Computed values

Within HSE06 on r2SCAN geometries, the intrinsic stacking fault on (111) in GaAs (F-43m) (under 2% compressive biaxial strain in the plane) (remark: not checked against measurements) is found to have a fault energy of 33.4 mJ/m².